Computed values

1. FeCs2Cl4 (space group Pnma): r2SCAN+rVV10 (remark: the magnetic order is undecided) largest atomic moment 3.37 μB, magnetisation 0.00 T, lead of parallel spins over the best other order -1 meV per magnetic atom
2. CoNi2Se2 (space group C2): r2SCAN meta-GGA density 7.34 g/cm³, energy above competing phases 79 meV/atom, cohesive energy 4.02 eV/atom, states at Fermi level 0.44 per eV per atom
3. MnLi3H6 (space group R-3): r2SCAN meta-GGA formation energy -0.28 eV/atom
4. Ca3UO6 (tricalcium uranate) (space group P2_1/c): r2SCAN+U density 5.34 g/cm³, energy above competing phases 25 meV/atom
5. LiCaAuC4 (space group C2): r2SCAN meta-GGA volume 17.1 Å³/atom
6. Be2NaRbF6 (space group P2_1): r2SCAN meta-GGA magnetic moment 0.00 μB/atom
7. Li2CrVO4 (space group P4122): r2SCAN meta-GGA spin polarisation of a current along its best direction 0.0 %, largest altermagnetic splitting 0.00 eV, mean altermagnetic splitting 0.000 eV, lead of the best altermagnetic order over the best other -53.6 meV per magnetic atom
8. Ti3SbN (space group Pm-3m): r2SCAN meta-GGA density 6.26 g/cm³, energy above competing phases 148 meV/atom, cohesive energy 5.26 eV/atom, states at Fermi level 0.67 per eV per atom
9. Bi2AuMg2Cs (space group I4/mmm): HSE06 hybrid DFT calculated least direct gap 0.97 eV
10. ZrRhBi (space group F-43m): r2SCAN+D4 magnetic moment 0.00 μB/atom
11. Rh2CaSi2 (space group I4/mmm): DFT (PBE) formation energy -0.98 eV/atom
12. Li2VBeH6 (space group P-1): r2SCAN meta-GGA calculated least direct gap 2.15 eV